[ωB97M-V/SMD//B3LYP-D4 with no outer waters] [In(CN)(H2O)5]²⁺(aq), octahedral, singlet, ligand bound by 1 C; ligand, in any protonation state: cyanide: HOMO energy = -12.198 eV, LUMO energy (may be a diffuse state) = 0.052 eV, continuum solvation energy = -1059.3 kJ/mol, dipole moment (about the center of mass) = 17.38 D
[ωB97M-V/SMD//B3LYP-D4 with no outer waters] aqueous [WO3(C9H6NO)(OH)]²⁻, distorted octahedral, singlet, ligand bound by 1 phenolic O and 1 ring N; ligand, in any protonation state: 8-hydroxyquinolinate: HOMO energy = -7.654 eV, LUMO energy (may be a diffuse state) = 0.337 eV, continuum solvation energy = -906.1 kJ/mol, dipole moment (about the center of mass) = 19.40 D